the reaction SiCl4* → SiCl3* + Cl* on Si-terminated tetragonal MoSi2(112) was studied in rev-vdW-DF2, where its Si–Cl distance in the transition state, breaking bond equals 2.16 angstrom, its ν‡ (magnitude of the imaginary frequency, fixed slab) equals 148 cm⁻¹, its net charge on the adsorbate at the saddle point (Bader partitioning) equals -0.30 e and its ZPE correction to the forward barrier equals -0.03 eV.